DFT results

- rhombohedral BaAlF6 (R-3m): r2SCAN reflectivity for light of wavelength 450 nm 3 %, reflectivity for light of wavelength 633 nm 2 %, reflectivity for light of wavelength 650 nm 3 %
- orthorhombic La2NiPt (Amm2): r2SCAN EFG tensor eigenvalue Vzz for Pt 19.0 ×10²¹ V/m², electric field gradient asymmetry η at the platinum nucleus 0.48
- orthorhombic Ti3CoN (Cmcm): r2SCAN with spin–orbit coupling local orbital moment on Co for spin quantisation along the a axis 0.031 μ_B, orbital moment μL of Co for b-axis magnetisation 0.032 μ_B
- rhombohedral lanthanum aluminate (R-3c), N_{O}-Mg_{Al}: PBE0 pair binding energy ((Mg_{Al}-N_{O}) (q = +4) formed from Mg_{Al} (q = 0) + N_{O} (q = +4), positive means attraction) 1.20 eV, pair binding energy ((Mg_{Al}-N_{O}) (q = +3) formed from Mg_{Al} (q = -1) + N_{O} (q = +4), positive means attraction) 1.36 eV, pair binding energy ((Mg_{Al}-N_{O}) (q = +2) formed from Mg_{Al} (q = -1) + N_{O} (q = +3), positive means attraction) 0.61 eV, pair binding energy ((Mg_{Al}-N_{O}) (q = -1) formed from Mg_{Al} (q = -1) + N_{O} (q = 0), positive means attraction) -0.19 eV, pair binding energy ((Mg_{Al}-N_{O}) (q = -2) formed from Mg_{Al} (q = -1) + N_{O} (q = -1), positive means attraction) -0.48 eV
- tetragonal BaIrGe (P4/nmm): r2SCAN+rVV10 ΔHf -0.66 eV per atom
- triclinic TlAg2AuBr6 (P1): r2SCAN+rVV10 EFG tensor eigenvalue Vzz for Au -3.52 ×10²¹ V/m², electric field gradient asymmetry η at the gold nucleus 0.47, modulus of the gold nuclear quadrupole coupling e²Qq/h 46.5 MHz, highest Au NQR frequency 24.1 MHz
- NaIrF6 (C2/m): r2SCAN EFG tensor eigenvalue Vzz for Ir 46.4 ×10²¹ V/m², electric field gradient asymmetry η at the iridium nucleus 0.04
- film of hexagonal MoN(10-10) on cubic Ca(100): r2SCAN+rVV10 (remark: the work of separation and contact potential missed their lab checks) work of separation per unit area 1.97 J m-2
- Rb2YOsO6 (Fm-3m), 189Os Mössbauer spectrum: r2SCAN electric quadrupole interaction parameter eQV_zz for osmium 0.89 mm/s, EFG tensor eigenvalue Vzz for Os 1.26 ×10²¹ V/m², electric field gradient asymmetry η at the osmium nucleus 0.00
- LiI (Fm-3m): r2SCAN0 ω_max(Γ) with LO-TO splitting 281 1/cm, LO phonon frequency at Γ 281 1/cm
- tetragonal YRhAu2 (P4/mmm): r2SCAN EFG tensor eigenvalue Vzz for Au 12.7 ×10²¹ V/m², electric field gradient asymmetry η at the gold nucleus 0.96
- cubic Ba2FeInO6 (Fm-3m): r2SCAN Weiss temperature θW -3.2 K